Within HSEsol, MgBrAt in C2/m is found to have an electron effective mass of 0.21 mₑ.
Within mBEEF, Sr<sub>2</sub>WO<sub>5</sub> in C2 (remark: doubtful) is found to have an electron effective mass of 6.16 mₑ.
Zn<sub>2</sub>HgS<sub>3</sub> in Cmc2<sub>1</sub> was studied in r²SCAN+D3(BJ)-ATM+SOC, where its electron effective mass equals 0.16 mₑ.
Within r2SCAN, BiIn3S6 in P21/m is found to have an electron effective mass of 0.49 mₑ.
Within LDA, an isolated sheet of Sn<sub>2</sub>O<sub>3</sub> in R-3 (1 layer) is found to have an electron effective mass of 0.87 mₑ.
Within HSE06, LiZn<sub>2</sub>GaSe<sub>4</sub> in I-42m is found to have an electron effective mass of 0.18 mₑ.
Within rMS-RPBEl, Sc<sub>3</sub>Al<sub>2</sub>As<sub>3</sub>Se<sub>3</sub> in Pmm2 (remark: doubtful) is found to have an electron effective mass of 0.44 mₑ.
Within PBEsol, YLu<sub>3</sub>Zn<sub>4</sub>P<sub>4</sub>O<sub>4</sub> in Pm is found to have an electron effective mass of 0.35 mₑ.
WMo<sub>2</sub>Se<sub>6</sub> in Cm was studied in r²SCAN+D3(BJ) (remark: doubtful), where its electron effective mass equals 0.60 mₑ.
In<sub>3</sub>GaAl<sub>4</sub>As<sub>8</sub> in Pm was studied in r2SCAN, where its electron effective mass equals 0.09 mₑ.
In<sub>3</sub>Al<sub>2</sub>PAs<sub>4</sub> in Imm2 was studied in PBEsol, where its electron effective mass equals 0.05 mₑ.
TlCrVI<sub>6</sub> in P312 was studied in r2SCAN, where its electron effective mass equals 1.19 mₑ.
An isolated sheet of La<sub>2</sub>SeF<sub>2</sub>Cl<sub>2</sub> in R-3m (1 layer) was studied in MS-PBEl, where its electron effective mass equals 0.83 mₑ.
Within PBEsol, Mg<sub>2</sub>Cd<sub>2</sub>TeS<sub>3</sub> in Cm is found to have an electron effective mass of 0.17 mₑ.
Within SCAN+rVV10, Li<sub>2</sub>MgZnN<sub>2</sub> in R3m is found to have an electron effective mass of 0.21 mₑ.
Within r2SCAN, hexagonal perovskite Ba<sub>5</sub>Nb<sub>4</sub>O<sub>15</sub> is found to have an electron effective mass of 1.00 mₑ.
Within PBEsol, LuGaO<sub>3</sub> in R-3c is found to have an electron effective mass of 0.37 mₑ.
Sr<sub>4</sub>Te<sub>3</sub>Se<sub>5</sub> in P1 was studied in r2SCAN (remark: doubtful), where its electron effective mass equals 0.18 mₑ.
CrS<sub>2</sub> in R3m was studied in HSE06+D3, where its electron effective mass equals 0.99 mₑ.
Within vdW-DF3-opt1, Sn<sub>2</sub>GeBr<sub>6</sub> in P-31m is found to have an electron effective mass of 0.36 mₑ.
Within PBEsol, K<sub>3</sub>Cl<sub>2</sub>I in P-3m1 is found to have an electron effective mass of 0.40 mₑ.
Rb6Li2Ag4Bi3Sb in Cm was studied in r2SCAN, where its electron effective mass equals 0.30 mₑ.
Sr4NbSb3O14 in Cm was studied in SOGGA11, where its electron effective mass equals 0.53 mₑ.
Mg3ZnC4N8 in R-3m was studied in HSE06, where its electron effective mass equals 0.60 mₑ.
Within HLE17, Sb<sub>6</sub>S<sub>4</sub>Se<sub>2</sub>Te<sub>3</sub> in Cm is found to have an electron effective mass of 0.22 mₑ.
Within r2SCAN, CsTlO<sub>2</sub> in C2/m is found to have an electron effective mass of 0.32 mₑ.
Within r²SCAN+D4, Fr<sub>4</sub>OCl<sub>2</sub> in I4/mmm is found to have an electron effective mass of 0.36 mₑ.
Within PBEsol, Ag<sub>2</sub>HgSiOTe<sub>3</sub> in Cm (remark: doubtful: the gap is so narrow that the bands may be inverted) is found to have an electron effective mass of 0.11 mₑ.
An isolated sheet of Mg<sub>2</sub>BrI<sub>3</sub> in Pm (3 layers) was studied in LDA, where its electron effective mass equals 0.29 mₑ.
Within TPSS, CsKS<sub>2</sub> in P-62m is found to have an electron effective mass of 0.57 mₑ.
An isolated sheet of Ta<sub>2</sub>WMoO<sub>11</sub> in R3m (1 layer) was studied in rVV10, where its electron effective mass equals 0.65 mₑ.
YAgSSe in P2<sub>1</sub> was studied in N12-SX, where its electron effective mass equals 0.44 mₑ.